Calculated properties

* (110) surface of silicon with every outermost atom terminated by a single hydrogen atom, etch step (*Si)(*SiH)2SiH + HBr(g) → (*SiH)2SiHBr + *SiH (HBr breaking the Si-Si back bond), simulation box with 1.25 nm² in-plane area: HSE06-D3(BJ)//r²SCAN+rVV10 with a ωB97M-V cluster correction (remark: not checked against measurements) adsorption energy before reaction (negative if bound) -0.15 eV, reaction energy (from the separated reactants to the product) -0.51 eV
* gas-phase reaction SePh2 → SePh + Ph: ωB97M(2)//PBE0-D3(BJ) (remark: not checked against measurements) bond dissociation enthalpy at 298 K 315.2 kJ/mol
* orthorhombic (Pca2_1) ZrO2(001) ferroelectric capacitor with W-terminated WN(0001) electrodes at zero bias, 8 cation layers thick, NiAs-type WN strained to match the film, single domain with abrupt interfaces, polarization relative to cubic fluorite, layers numbered along the polarization direction: r²SCAN+rVV10 (remark: not checked against measurements; the electrode is strained by up to 6.8%) mean cation Bader charge in cation plane 7 2.68 e, mean cation Bader charge in cation plane 8 2.33 e
* amorphous InGaZnO4 (cooled at 3 K/ps), In atom (neighbours O at 2.12, 2.13, 2.18, 2.55 and 2.57 Å; H at 1.77 Å; nearest metal Ga at 3.31 Å; 1.77 Å from the defect) at an O vacancy holding one H (charge 0; as H on metal; the missing O was bonded to 1 In, 1 Ga and 2 Zn; nearest metals Ga at 1.8 Å, Zn at 2.1 Å, In at 2.4 Å, Zn at 2.5 Å and Ga at 3.5 Å): HSE06 on r²SCAN geometries (remark: not checked against measurements; a learned potential made the glass; it may ionize in a larger cell; this method's Ga and In couplings were 30 to 70% too small in two measured radicals; the isotropic part lacks core polarization; this form is never the stable one in HSE06) isotropic ¹¹⁵In hyperfine coupling 199 MHz, principal ¹¹⁵In hyperfine value (smallest in size) 188 MHz, principal ¹¹⁵In hyperfine value (middle in size) 190 MHz, principal ¹¹⁵In hyperfine value (largest in size) 218 MHz
* the gas-phase ion-pair formation e⁻ + SeO2Br → SeOBr⁺ + O⁻ + e⁻: r²SCAN-D4//ωB97X-D3(BJ) (remark: not checked against measurements) thermochemical threshold energy at 0 K 10.57 eV
* Al2O3 (amorphous), reaction Al-O + HBr → Al-Br + H-O of one molecule with one Al-O bond, attack on the Al of one AlO4 unit, at a 1.72 Å bond selected for a low-lying product, leaving O shared by 3 Al at 127° and 148° to that bond: r²SCAN+rVV10 (remark: this method missed its lab check on reaction energies; a learned potential made the glass; other bonds change too; the search is unsure in glasses with a metal; the molecule falls apart with no barrier; the attacked bond doesn't fully break) free energy of reaction (each gas at 1 bar, 25 °C) 0.35 eV, free energy of reaction (each gas at 1 bar, 400 °C) 0.96 eV, free energy of reaction (each gas at 1 bar, 900 °C) 1.74 eV
* Si vacancy near the Si3N4/Si(001) interface, 3.8 Å into Si from interface 2, 4-fold Si-coordinated site: HSE06 (remark: one site in one model; a nearby site is lower; a lower state of another sort isn't counted; includes a wider rearrangement of the stack; not converged with the cell's size; this method missed its lab check) effective correlation energy U (charge +1) 0.28 eV
* fluorinated bixbyite In2O3(111), with 10.1 F per nm², band of the In-F stretch of F bonded to two In (4 modes per cell), computational cell 1.8 nm² in area: PBEsol (remark: one of several forms of this termination) mean length of the stretching bonds 2.089 Å